Computed values

PBE gives NaSb (space group P6_3/mmc) (starting from the wurtzite structure) a calculated density of 3.201 g/cm³, an avg. NN distance rNN of 3.009 Å, a lattice constant a of 5.368 Å, a c-axis length of 6.017 Å and a shortest interatomic distance involving Na of 3.009 Å. Experiment gives NaSb (monoclinic, P21/c) a density of 4.03 g/cm³ (calculated density).

PBEsol predicts that MnCoSn2 (space group P6/mmm) has a calculated density of 8.510 g/cm³, an avg. NN distance rNN of 2.598 Å, a lattice constant a of 5.269 Å, a c-axis length of 8.553 Å and an average distance from the Mn site to its 10 nearest neighbors of 2.651 Å.

PBE predicts that Zr3Ti3In2C2 (space group P4mm) has a calculated density of 6.422 g/cm³, an avg. NN distance rNN of 2.356 Å, a lattice constant a of 4.437 Å and a c-axis length of 8.811 Å.

LDA predicts that BeGeSb2 (space group R3m) has a calculated density of 5.582 g/cm³, an avg. NN distance rNN of 2.461 Å, a lattice constant a of 4.091 Å, a c-axis length of 20.02 Å and an average distance from the Sb site to its 4 nearest neighbors of 2.522 Å.

PBE gives MoRuN2 (space group C2/c) (remark: doubtful: the cells may differ in a second way, such as a distortion that only some of them made, so their differences needn't come from the stated change) a calculated density of 9.422 g/cm³, an avg. NN distance rNN of 2.158 Å, a lattice constant a of 5.664 Å, a length of lattice vector b of 9.833 Å and a c-axis length of 5.698 Å.

PBEsol gives CaVAsBr (space group Pmm2) a calculated density of 4.245 g/cm³, an avg. NN distance rNN of 2.585 Å, a lattice constant a of 4.562 Å, a length of lattice vector b of 5.082 Å, a c-axis length of 4.149 Å and an average distance from the V site to its 6 nearest neighbors of 2.965 Å.

r²SCAN gives Cd4P2Se (space group P-6m2) a calculated density of 5.039 g/cm³, an avg. NN distance rNN of 2.513 Å, a lattice constant a of 4.468 Å, a c-axis length of 11.26 Å and an average distance from the P site to its 4 nearest neighbors of 2.545 Å.

PBE+D3(BJ) gives ScTaP2Cl2 (space group P2/m) a calculated density of 4.909 g/cm³, an avg. NN distance rNN of 2.482 Å, a lattice constant a of 5.989 Å, a length of lattice vector b of 3.251 Å, a c-axis length of 6.264 Å and a β (conventional cell) of 95.74 °.

PBEsol predicts that MnHgSSe (space group P3m1) has a calculated density of 6.110 g/cm³, an avg. NN distance rNN of 2.444 Å, a lattice constant a of 4.144 Å, a c-axis length of 6.699 Å and an average distance from the Mn site to its 4 nearest neighbors of 2.479 Å.

PBEsol predicts that Sr2TiPbO6 (space group P4/mmm) has a calculated density of 6.480 g/cm³, an avg. NN distance rNN of 2.140 Å, a lattice constant a of 4.078 Å, a c-axis length of 8.109 Å and an average distance from the Pb site to its 6 nearest neighbors of 2.082 Å.

PBEsol predicts that HfZr2Se6 (space group P-3m1) has a calculated density of 6.805 g/cm³, an avg. NN distance rNN of 2.762 Å, a lattice constant a of 4.332 Å, a c-axis length of 12.53 Å and an average distance from the Se site to its 4 nearest neighbors of 2.823 Å.

r²SCAN predicts that AuNi3Sn4 (space group Pmma) has a calculated density of 9.552 g/cm³, an avg. NN distance rNN of 2.584 Å, a lattice constant a of 5.241 Å, a length of lattice vector b of 3.989 Å, a c-axis length of 14.10 Å and an average distance from the Ni site to its 8 nearest neighbors of 2.609 Å.

r²SCAN predicts that YAlIn2N4 (space group Pmm2) has a calculated density of 6.815 g/cm³, an avg. NN distance rNN of 2.225 Å, a lattice constant a of 3.241 Å, a length of lattice vector b of 4.651 Å, a c-axis length of 6.492 Å and an average distance from the In site to its 6 nearest neighbors of 2.343 Å.

PBEsol gives Ru2MoCN2 (space group P3m1) a calculated density of 9.388 g/cm³, an avg. NN distance rNN of 2.028 Å, a lattice constant a of 3.153 Å, a c-axis length of 6.945 Å and an average distance from the Ru site to its 6 nearest neighbors of 2.175 Å.

PBEsol gives BIn3As4 (space group Amm2) a calculated density of 5.620 g/cm³, an avg. NN distance rNN of 2.361 Å, a lattice constant a of 4.064 Å, a length of lattice vector b of 8.168 Å, a c-axis length of 11.66 Å and an average distance from the In site to its 4 nearest neighbors of 2.607 Å.

PBE predicts that HfMo2N3 (space group Cm) has a calculated density of 10.65 g/cm³, an avg. NN distance rNN of 2.186 Å, a lattice constant a of 12.53 Å, a length of lattice vector b of 2.965 Å, a c-axis length of 7.658 Å and a β (conventional cell) of 115.3 °.